Q: What does r²SCAN + SOC give for NH4H2PO2 [Cmme]?
A: The r2SCAN+SOC band gap is 5.64 eV.

Task: estimate the DFT (r2SCAN) result for BiO₇Ru₂ [I2₁2₁2₁].
Answer: relative change in magnetic moment per unit volumetric strain, (dM/M)/(dV/V) 0.87 and inverse volume compressibility 117 GPa

Task: estimate the DFT (r2SCAN) result for Li₃N₃OsSr [R-3].
Answer: 5d-projected electron count per Os site in the occupied bands 6.0, occupied Os 5d band center relative to the valence band maximum -5.60 eV, 2p-projected electron count per N site in the occupied bands 4.5 and occupied N 2p band center relative to the valence band maximum -4.52 eV

Q: What does r²SCAN+rVV10 give for Cl₂S₂Ti [C2/m]?
A: The formation energy per atom is -1.40 eV/atom.

Q: What does hybrid DFT (HSE06) give for MnNdOP [P4/nmm] (remark: 4f levels left out)?
A: The calculated Eg is 1.71 eV.

Q: What does DFT (r2SCAN) give for Ga₃La₃Zn₂ [Cmcm]?
A: The 5d-projected electron count per La site in the occupied bands is 2.2, the occupied La 5d band center relative to the Fermi level is -2.04 eV, the 4f-projected electron count per La site in the occupied bands is 0.2, the occupied La 4f band center relative to the Fermi level is -1.26 eV, the 3d-projected electron count per Zn site in the occupied bands is 9.9 and the occupied Zn 3d band center relative to the Fermi level is -7.39 eV.

Q: What does GW (G0W0 from r²SCAN) give for CdP₄Si₂Zn [I-4]?
A: The calculated direct band gap is 2.25 eV, the quasi-particle pole strength at the valence band top is 0.77, the quasi-particle pole strength at the conduction band bottom is 0.80, the calculated fundamental gap including spin–orbit effects is 2.24 eV and the calculated minimum direct band gap with spin-orbit coupling is 2.24 eV.

Q: What does DFT (r2SCAN) give for GeNi₂Si [Pmn2₁]?
A: The elastic modulus c44 is 129 GPa, the elastic modulus c55 is 98.1 GPa and the elastic modulus c66 is 126 GPa.

Q: What does r²SCAN+rVV10 give for K2TeCl4 [I4/mmm]?
A: The electron band mass is 0.82 mₑ.

Task: estimate the r²SCAN+U result for O₂₄P₇V₄ [P-1].
Answer: P–O nearest-neighbor distance 1.47 Å and V–O nearest-neighbor distance 1.85 Å

Q: What does r²SCAN+rVV10 give for Ag₂F₇Si [C2/c]?
A: The elastic modulus c11 is 135 GPa, the elastic modulus c12 is 50.5 GPa, the elastic modulus c13 is 18.1 GPa, the elastic modulus c22 is 78.4 GPa, the elastic modulus c23 is 33.1 GPa and the elastic modulus c33 is 108 GPa.

Q: What does DFT (r2SCAN) give for Mg₃Sr₂ [Cmce]?
A: The imaginary dielectric function ε2 (interband only) at 3 eV is 3.8 and the imaginary dielectric function ε2 (interband only) at 5 eV is 1.9.